Calculated properties

Task: estimate the the Bethe-Salpeter equation (on r²SCAN's bands) result for Mg2GaAsN4 (Pmn2_1, no. 31).
Answer: BSE-calculated electron–hole binding energy of the lowest-lying spin-singlet exciton 0.171 eV, E(first bright exciton) − E(S_1) 93 meV and energy of the first non-dark singlet exciton relative to the lowest singlet 93 meV